Calculations on Os-189 Moessbauer spectrometry of hexagonal MoOs3 (P6_3/mmc) with r2SCAN yield a quadrupole coupling (Os) of -5.03 mm/s, a field gradient Vzz (Os) of -7.06 ×10²¹ V/m² and a field gradient's asymmetry (Os) of 0.21.
With r2SCAN, we obtain for tetragonal Ti2CoIr2AuAl2 (P-4m2) a field gradient Vzz (Au) of 4.77 ×10²¹ V/m², a field gradient's asymmetry (Au) of 0.00, a quadrupole coupling size (Au) of 63.1 MHz and a highest NQR line (Au) of 31.6 MHz.
Calculations on orthorhombic Y3MgRhPt2Zn2 (Amm2) with r2SCAN yield a field gradient Vzz (Pt) of 21.2 ×10²¹ V/m² and a field gradient's asymmetry (Pt) of 0.54.
Calculations on mawbyite (PbFe2(AsO4)2(OH)2) with r2SCAN+SOC yield an orbital moments (spins along [0.47 0 1], Fe) of 0.017 μB and an orbital moments (spins along [1 0 −0.23], Fe) of 0.015 μB.
With r2SCAN, we obtain for Au-197 Moessbauer spectrometry of triclinic CuAuSn3 (P-1) a quadrupole splitting (Au) of -0.65 mm/s, a field gradient Vzz (Au) of -6.11 ×10²¹ V/m² and a field gradient's asymmetry (Au) of 0.23.
Calculations on β-TiFeH (Pmma) with r2SCAN+SOC yield an orbital moments (spins along b, Ti) of -0.018 μB, an orbital moments (spins along b, Fe) of 0.034 μB, an orbital moments (spins along a, Ti) of -0.017 μB and an orbital moments (spins along a, Fe) of 0.037 μB.
With r2SCAN, we obtain for Au-197 Moessbauer spectrometry of hexagonal BaAuGe (P6_3/mmc) a quadrupole splitting (Au) of 3.26 mm/s, a field gradient Vzz (Au) of 30.7 ×10²¹ V/m² and a field gradient's asymmetry (Au) of 0.00.
With r2SCAN, we obtain for triclinic TlAg2AuF8 (P-1) a field gradient Vzz (Au) of -11.7 ×10²¹ V/m² and a field gradient's asymmetry (Au) of 0.26.
With r2SCAN, we obtain for orthorhombic KGdCoO3 (Cmcm) a mean field temperature of 101 K.
Calculations on a vacant H site in orthorhombic LiZn(CO3)(OH) (Pmn2_1) (growth conditions most conducive to defect formation) with r2SCAN with HSE06 band edges yield a formation energy with Fermi level at valence band top (charge +1) of 1.63 eV.
With r2SCAN, we obtain for Au-197 Moessbauer spectrometry of orthorhombic Rh6AuGa5 (Cmmm) a quadrupole splitting (Au) of -0.15 mm/s.
With r2SCAN with HSE06 band edges, we obtain for a K dopant on a Ba site in triclinic Ba2P2TeO9 (P-1) (2i site, fractional coordinates 0.37, 0.81, 0.42, growth regime where this defect forms most readily) (remark: further charges may be stable) a formation energy with Fermi level in mid gap of -0.08 eV.